First-principles data

With optB86b-vdW on r2SCAN geometries, we obtain for the point defect Ag(Zr) in ZrB2 (space group P6/mmm, #191) (remark: not checked against measurements; may not be converged with the cell's size) an Ag impurity formation energy, referenced to bulk Ag and bulk Zr of 5.83 eV.
Calculations on an In atom (with a share of the trapped electrons; neighbours O at 2.14, 2.18, 2.19 and 2.24 Å; nearest metal In at 3.04 Å; 4.88 Å from the defect) at interstitial H (charge -1; as a hydroxyl; nearest metals In at 2.3 Å, In at 2.7 Å, In at 2.7 Å, In at 2.8 Å and In at 3.1 Å) in In2O3 (amorphous) with r2SCAN (remark: not checked against measurements; a learned potential made the glass; it may ionize in a larger cell; metals trap two of the electrons, and in HSE06 such forms are almost never as stable as charge +1; includes a lasting rearrangement of the glass; without the cell's charged background, about 0.2 eV higher per unit of positive charge; with the core hole its sign may differ) yield an initial-state ΔBE(In 1s) vs. the In mean in the defect-free film of 0.24 eV and an In 1s binding energy shift without final-state effects, relative to the same atom in the absence of the defect of 0.68 eV.
With r2SCAN, we obtain for palladium hopping between interstitial positions in TiTaN2 (space group I4_1/amd, #141) (an ordered alloy) a Q_B(Pd, TS) from Bader charge analysis of -0.09 e, a μ(Pd) at the transition state of 0 μB, a relaxation volume ΔV_rel at the transition state of 25.5 Å³, a minimum Pd-N distance at the transition state of 1.95 Å, a minimum Pd-Ti distance at the transition state of 2.15 Å and a minimum Pd-Ta distance at the transition state of 2.32 Å.
With HSE06, we obtain for a V_O–F complex near the interface of SiO2 with Si(001), model 2 (0.8 Å into the Si from interface 1) (remark: one site in one model; not checked against measurements) a ΔE_pass (molecular F2 reference, E_F at Si midgap, negative if exothermic) of -3.17 eV and a defect passivation energy with HF as the reactant and 1/2 H2 as the byproduct (Fermi energy at the center of the silicon bandgap, negative if exothermic) of -0.27 eV.
With LAK ΔSCF on r2SCAN geometries, we obtain for an O atom (neighbours Ga at 1.83 Å (which has 4 O), Ga at 1.86 Å (4 O), In at 2.14 Å (6 O)) in amorphous indium gallium zinc oxide with an atomic ratio of In:Ga:Zn = 1:2:1 (defect-free, quenched sample 6) (remark: not checked against measurements; a learned potential made the glass) an O 1s binding energy relative to the average for oxygen in the defect-free film of -0.09 eV.
With DD-PBE0 on HSE06 geometries, we obtain for Cr on Si's site in zinc-blende SiGe (space group F-43m) (an ordered alloy, charge -1, spin 3/2, about C3v symmetry, nucleus: Si with 4 Ge at 2.40 Å, 7.85 Å from the atom with the most spin, mean of 6 alike) (remark: may be spin-contaminated; the isotropic part lacks core polarization) an isotropic HFCC of ²⁹Si of 1.28 MHz and a silicon-29 dipolar hyperfine coupling constant (A∥ − A_iso)/2 of 0.31 MHz.
Calculations on N on O's site next to Y on Ge's site in α-quartz GeO2 (space group P3121) (charge +1, spin 1/2, about C1 symmetry, nucleus: O with 2 Ge at 1.79 to 1.81 Å and 1 Y at 2.81 Å, 2.85 Å from the atom with the most spin) with PBEsol on HSE06 geometries (remark: a lower, rearranged state exists) yield an isotropic hyperfine interaction with the oxygen-17 nucleus of 3.78 MHz, an anisotropic ¹⁷O hyperfine coupling constant b (A∥ = a + 2b) of -0.71 MHz, a C_Q(¹⁷O) of -8.95 MHz and a spin density integrated over the atom's Voronoi cell of 0.003 electrons.
With LAK with a full core hole on r2SCAN geometries, we obtain for an O atom (neighbours In at 2.08 Å (which has 5 O), In at 2.12 Å (5 O), In at 2.15 Å (6 O); 3.88 Å from the defect) at an O vacancy (charge 0; the missing O was bonded to 3 In; nearest metals In at 1.6 Å, In at 1.7 Å, In at 2.0 Å and In at 3.8 Å) in amorphous In-Zn-O with In:Zn = 5:1 (1 eV broadening, energy scale calibrated to ZnO's measured peak) (remark: such values missed their lab check; a learned potential made the glass) a photon energy at which the O K-edge absorption cross section first reaches 0.25 Mb of 531.19 eV, an E_centroid (O K-edge XAS, 528–548 eV) of 538.56 eV, a X-ray absorption peak energy E_p (O K edge, 1st of 4 peaks) of 532.6 eV, a photon energy of O K-edge absorption peak 2 of 4 of 535.0 eV, an E_peak (O K-edge absorption, peak 3 of 4) of 537.0 eV and an O K-edge XAS peak position (4th of 4 peaks) of 543.9 eV.